DFT results

r2SCAN+rVV10 run on Ca4S3 (calcium sulfide) (space group R-3m, rhombohedral) finished: spin polarization P of the electric current (P < 0 for minority spin) = 0.00 %, root-mean-square band velocity at EF = 2.83 10⁵ m/s, minimum plasma frequency over all directions = 0.59 eV, bulk resistivity times mean free path, ρ0λ = 96.8 10⁻¹⁶ Ω m², (ρλ)_min (best transport axis) = 70.7 10⁻¹⁶ Ω m², worst-axis ρλ product = 374.7 10⁻¹⁶ Ω m²
DFT-r2SCAN run on Ca-Pd-Ga compound Ca2PdGa7 (space group P-4m2, tetragonal) finished: spin polarization P of the electric current (P < 0 for minority spin) = 0.00 %, minimum plasma frequency over all directions = 3.31 eV, ωp (maximum over directions) = 5.66 eV, bulk resistivity times mean free path, ρ0λ = 17.1 10⁻¹⁶ Ω m², (ρλ)_min (best transport axis) = 13.6 10⁻¹⁶ Ω m², worst-axis ρλ product = 34.3 10⁻¹⁶ Ω m²
DFT-r2SCAN run on Mg2Pd2Ga (space group C2/c) finished: spin polarization P of the electric current (P < 0 for minority spin) = 0.00 %, minimum plasma frequency over all directions = 3.73 eV, ωp (maximum over directions) = 6.27 eV, bulk resistivity times mean free path, ρ0λ = 17.1 10⁻¹⁶ Ω m², (ρλ)_min (best transport axis) = 10.7 10⁻¹⁶ Ω m², worst-axis ρλ product = 25.0 10⁻¹⁶ Ω m²
DFT-r2SCAN run on Li-Mg-Ag compound LiMgAg3 (space group P21/m, monoclinic) finished: spin polarization P of the electric current (P < 0 for minority spin) = 0.00 %, minimum plasma frequency over all directions = 6.48 eV, ωp (maximum over directions) = 7.55 eV, bulk resistivity times mean free path, ρ0λ = 11.2 10⁻¹⁶ Ω m², (ρλ)_min (best transport axis) = 9.9 10⁻¹⁶ Ω m², worst-axis ρλ product = 13.0 10⁻¹⁶ Ω m²
DFT-r2SCAN run on Ir2Ge3 (iridium germanide) (space group R-3c, rhombohedral) finished: spin polarization P of the electric current (P < 0 for minority spin) = 0.00 %, minimum plasma frequency over all directions = 2.66 eV, ωp (maximum over directions) = 3.64 eV, bulk resistivity times mean free path, ρ0λ = 17.9 10⁻¹⁶ Ω m², (ρλ)_min (best transport axis) = 16.2 10⁻¹⁶ Ω m², worst-axis ρλ product = 22.4 10⁻¹⁶ Ω m²
r2SCAN+rVV10 run on Ca-Pd compound Ca3Pd2 (space group I4/mmm, tetragonal) finished: spin polarization P of the electric current (P < 0 for minority spin) = 0.00 %, root-mean-square band velocity at EF = 6.11 10⁵ m/s, minimum plasma frequency over all directions = 3.65 eV, bulk resistivity times mean free path, ρ0λ = 21.3 10⁻¹⁶ Ω m², (ρλ)_min (best transport axis) = 19.1 10⁻¹⁶ Ω m², worst-axis ρλ product = 22.6 10⁻¹⁶ Ω m²
DFT-r2SCAN run on Ni-Cu-Zn compound NiCu2Zn (space group P4/mmm, tetragonal) finished: spin polarization P of the electric current (P < 0 for minority spin) = 0.00 %, minimum plasma frequency over all directions = 4.53 eV, ωp (maximum over directions) = 6.61 eV, bulk resistivity times mean free path, ρ0λ = 11.6 10⁻¹⁶ Ω m², (ρλ)_min (best transport axis) = 9.8 10⁻¹⁶ Ω m², worst-axis ρλ product = 18.5 10⁻¹⁶ Ω m²
DFT-r2SCAN run on tetragonal tungsten monoboride finished: spin polarization P of the electric current (P < 0 for minority spin) = 0.00 %, minimum plasma frequency over all directions = 4.97 eV, ωp (maximum over directions) = 6.31 eV, bulk resistivity times mean free path, ρ0λ = 10.6 10⁻¹⁶ Ω m², (ρλ)_min (best transport axis) = 9.3 10⁻¹⁶ Ω m², worst-axis ρλ product = 14.5 10⁻¹⁶ Ω m²
r2SCAN+rVV10 run on Sc3C2 (scandium carbide) (space group R-3m, rhombohedral) finished: spin polarization P of the electric current (P < 0 for minority spin) = 0.00 %, root-mean-square band velocity at EF = 3.16 10⁵ m/s, minimum plasma frequency over all directions = 0.28 eV, bulk resistivity times mean free path, ρ0λ = 38.7 10⁻¹⁶ Ω m², (ρλ)_min (best transport axis) = 26.0 10⁻¹⁶ Ω m², ħω_p,a = 2.48 eV
r2SCAN+rVV10 run on Pd5InSe (space group P4/mmm) finished: spin polarization P of the electric current (P < 0 for minority spin) = 0.00 %, root-mean-square band velocity at EF = 3.92 10⁵ m/s, minimum plasma frequency over all directions = 3.30 eV, bulk resistivity times mean free path, ρ0λ = 18.9 10⁻¹⁶ Ω m², (ρλ)_min (best transport axis) = 18.5 10⁻¹⁶ Ω m², worst-axis ρλ product = 19.1 10⁻¹⁶ Ω m²
DFT-r2SCAN run on Ba3As4O12 (space group Im-3m, cubic) finished: spin polarization P of the electric current (P < 0 for minority spin) = 0.00 %, minimum plasma frequency over all directions = 3.62 eV, ωp (maximum over directions) = 3.62 eV, bulk resistivity times mean free path, ρ0λ = 36.1 10⁻¹⁶ Ω m², (ρλ)_min (best transport axis) = 36.1 10⁻¹⁶ Ω m², worst-axis ρλ product = 36.1 10⁻¹⁶ Ω m²
DFT-r2SCAN run on Mg-Pd-Pt compound MgPd4Pt (space group Cmmm, orthorhombic) finished: spin polarization P of the electric current (P < 0 for minority spin) = 0.00 %, minimum plasma frequency over all directions = 4.06 eV, ωp (maximum over directions) = 4.67 eV, bulk resistivity times mean free path, ρ0λ = 10.4 10⁻¹⁶ Ω m², (ρλ)_min (best transport axis) = 9.4 10⁻¹⁶ Ω m², worst-axis ρλ product = 12.5 10⁻¹⁶ Ω m²
r2SCAN+rVV10 run on Cs-Cd compound CsCd (space group P-1, triclinic) finished: spin polarization P of the electric current (P < 0 for minority spin) = 0.00 %, root-mean-square band velocity at EF = 3.19 10⁵ m/s, minimum plasma frequency over all directions = 1.29 eV, bulk resistivity times mean free path, ρ0λ = 55.1 10⁻¹⁶ Ω m², (ρλ)_min (best transport axis) = 35.9 10⁻¹⁶ Ω m², worst-axis ρλ product = 96.2 10⁻¹⁶ Ω m²
DFT-r2SCAN run on Na-Sr-Au compound NaSr2Au4 (space group P-1, triclinic) finished: spin polarization P of the electric current (P < 0 for minority spin) = 0.00 %, minimum plasma frequency over all directions = 2.68 eV, ωp (maximum over directions) = 4.08 eV, bulk resistivity times mean free path, ρ0λ = 29.0 10⁻¹⁶ Ω m², (ρλ)_min (best transport axis) = 19.0 10⁻¹⁶ Ω m², worst-axis ρλ product = 40.9 10⁻¹⁶ Ω m²
r2SCAN+D4 run on germanium ditelluride (space group P-3m1, trigonal) finished: spin polarization P of the electric current (P < 0 for minority spin) = 0.00 %, root-mean-square band velocity at EF = 11.66 10⁵ m/s, ħω_p,a = 7.66 eV, plasma energy along the b direction = 7.66 eV, plasma frequency ωp along c = 8.90 eV, minimum plasma frequency over all directions = 7.66 eV
DFT-r2SCAN run on Au-Zn-Ga compound AuZnGa (space group F-43m, cubic) finished: spin polarization P of the electric current (P < 0 for minority spin) = 0.00 %, minimum plasma frequency over all directions = 8.75 eV, ωp (maximum over directions) = 8.75 eV, bulk resistivity times mean free path, ρ0λ = 8.5 10⁻¹⁶ Ω m², (ρλ)_min (best transport axis) = 8.5 10⁻¹⁶ Ω m², worst-axis ρλ product = 8.5 10⁻¹⁶ Ω m²